Simulation summary

| crystal | space group | case | method | remark | result |
|---|---|---|---|---|---|
| 4H-SiC | - | Fe at the Si position, 4H polytype, hexagonal (h) Si site, neutral | HSE06 (partly with r2SCAN force constants) + T-matrix | not checked against measurements; from a small supercell, whose images affect the defect strongly | frequency of resonant phonon scattering 6.9 THz |
| Ru(tmm)(CO) adsorbed on Ru(0001) | - | tmm: trimethylenemethane | optB88-vdW//rev-vdW-DF2 | the same calculation in rev-vdW-DF2 missed its lab check | formation energy referenced to solid Ru and gas-phase CH4, H2O and H2 4.29 eV |
| O3(ads) → O2(ads) + O(ads) on the Cu(111) surface | - | - | harmonic transition-state theory on RPBE//rev-vdW-DF2 | it probably has a faster way to split | log10 of the forward rate constant in s⁻¹ at 200 °C 12.6; log10 of the forward rate constant in s⁻¹ at 300 °C 12.7; log10 of the forward rate constant in s⁻¹ at 400 °C 12.7; common logarithm of the rate constant of the back reaction in s⁻¹ per site, at 300 °C and unit coverages 0.7; log10 of the reactive sticking coefficient at 300 °C 0.0 |
| native-oxide model for ruthenium consisting of a disordered RuO2 layer on Ru(0001) with 3.8 OH per square nanometre | - | HfCl4 adsorbed on a full inhibitor layer of (dimethylamino)trimethylsilane (bound by SiMe3(NMe2) + H* → SiC3H9* + C2H7N; 2.5 per nm²), less one molecule per cell,, 1.57 nm² cell | r2SCAN+rVV10 | one patch of a glass that a learned potential made | minimum interatomic distance between Cl of the adsorbed molecule and Ru of the substrate surface 2.35 Å; minimum interatomic distance between Hf of the adsorbed molecule and O of the substrate surface 2.10 Å; vertical position of the precursor's Hf atom relative to the topmost non-hydrogen atom of the unperturbed layer, positive above -0.7 Å; net QTAIM (Bader) charge of the adsorbed species 0.15 e |
| the gas-phase dissociative ionization e⁻ + Ta(SH)3 → Ta(SH)2⁺ (rearranged) + SH + 2 e⁻ | - | - | PBE0-D3(BJ)//ωB97X-D3(BJ) | not checked against measurements; a ground state's spin is unsure; the neutral has a lower form | reaction threshold energy from thermochemistry at 0 K 10.05 eV |
| hydrogen-passivated Si0.5Ge0.5(100)-2×1 surface with a single H bonded to every dimer atom | - | etch step (*Ge)SiH3 → *GeH + SiH2(g) (SiH2 leaving; once the site has reacted with 2 H2), at the Si that starts bonded to H at 1.48, H at 1.48, H at 1.49 and Ge at 2.39 Å, whose 1.48 Å bond breaks, whose 2.39 Å bond breaks, 1.22 nm² cell | HSE06-D3(BJ)//r2SCAN+rVV10 | its k-points omit Γ, so the gap may be too wide; may include the relief of strain in an etched pit; one random arrangement of the alloy | computed band gap E_g of the thin slab after reaction (surface states included, any gas-phase product removed) 2.21 eV; highest occupied energy level of the slab relative to vacuum after the reaction step and removal of any gaseous product -5.30 eV; slab LUMO energy vs. vacuum after reaction, with any gas-phase product removed -3.09 eV |
| beta-Ga2O3 | - | Rh at the Ga position, on the 4i site with 6 O neighbours at a mean 2.00 Å | r2SCAN with HSE06 band edges | less sure for a partly filled d or f shell; the host's gap may be too narrow | trap level E_t − E_v (1+/0) 1.81 eV; trap depth E_c − E_t (1+/0) 2.39 eV |
| reaction AlH(N(CH3)2)2* → AlH(N(CH3)2)* + N(CH3)2* on Al/Co-terminated CoAl(110) | - | - | RPBE//rev-vdW-DF2 | - | E_TS − E_IS, with the adsorbed reactant as initial state 0.58 eV; transition-state energy relative to the gas-phase reactant -1.24 eV |
| Al(111) with 3.6 F/nm² on the terrace | - | etch step *AlF + *F → AlF2(g) (the Al is an adatom, and takes F from the terrace), 1.10 nm² cell | rev-vdW-DF2//r2SCAN+rVV10 | not checked against measurements; the open-shell product is less sure | ΔE_rxn including desorption of the products 1.58 eV; desorption energy (E_des) of the gas-phase product 2.11 eV |
| β-Si3N4 | P63/m | Ir at the Si position | HSE06 | - | shortest Ir–N bond length, q = -3 1.84 Å; Δr(Ir) from the lattice site, q = -3 0.90 Å; shortest Ir–N bond length, q = -4 1.93 Å; Δr(Ir) from the lattice site, q = -4 0.87 Å; shortest Ir–N bond length, q = -5 2.04 Å; Δr(Ir) from the lattice site, q = -5 0.84 Å |
| the gas-phase ion-pair formation e⁻ + SO(OH)2 → S(OH)2⁺ + O⁻ + e⁻ | - | parent molecule: sulfurous acid | CCSD(T)//ωB97X-D3(BJ) | not checked against measurements | reaction threshold energy from thermochemistry at 0 K 12.38 eV |
| (31-44) twin grain boundary in WC-structured WC | - | - | r²SCAN | - | largest cavity radius, center to nearest nucleus 2.02 Å |
| amorphous organosilicate dielectric (SiCOH) averaging 0.33 methyl groups per silicon atom (simulated as Si30C10O55H30) | - | reaction Si-O + NH3 → Si-NH2 + H-O of one molecule with one Si-O bond, lowest found in a search over such bonds | rev-vdW-DF2 on r2SCAN+rVV10 geometries | barely checked against measurements; the glass is a bond-switching model; probably about 0.2 eV too low, to judge by coupled cluster on molecules | transition-state energy relative to the gas-phase molecule and pristine glass 0.56 eV |
| single Ru adatom on a 1-ML pseudomorphic Ta overlayer on W(110) | - | - | r2SCAN+rVV10 | the added element's arrangement is assumed | adatom–Ta bond length (shortest) at the lowest-barrier diffusion transition state 2.37 Å; z_TS − z_top(clean) for the lowest-barrier hop 1.86 Å; Bader charge in the transition state (TS) of the easiest hop -0.86 e; magnitude of the Hirshfeld atomic spin population N↑ − N↓ of the adatom at the easiest hop's saddle point 0.00 μ_B |
| the aqueous cleavage of the Si-N bond of Si(SiH3)(NH2)2-NHSiH3 (a cluster model of silicon-rich nitride) by OH⁻ | - | 3 further explicit waters, etchant at 1 mol/L, associative path | ωB97M-V/SMD//B3LYP-D4 | this method missed its lab check | free energy of the pre-reaction complex with respect to the isolated reactants at 25 °C 34.1 kJ/mol; relative Gibbs energy of TS1 (Si-O formation, 25 °C, separated reactants taken as zero) 49.2 kJ/mol; ΔG(INT) vs. separated reactants (adduct, 25 °C) 20.3 kJ/mol; Gibbs free energy ΔG at 25 °C of the second transition state, in which the Si–N bond breaks and H is transferred, referenced to infinitely separated reactants 50.5 kJ/mol; relative free energy of the product complex (PC) at 25 °C, with the sum of the isolated reactants set to zero -23.1 kJ/mol |
| rutile TiO2 supercell (8 formula units) with 2 V substituting for Ti and 2 N for O | - | lowest arrangement found, stress-free, space group P1 | r2SCAN+rVV10 | not checked against measurements | proportion of the valence band edge derived from oxygen states 0.68; proportion of the valence band edge derived from nitrogen states 0.17; proportion of the valence band edge derived from vanadium states 0.11; normalised weight w_V at the conduction band edge 0.70; normalised weight w_Ti at the conduction band edge 0.20; normalised weight w_O at the conduction band edge 0.09 |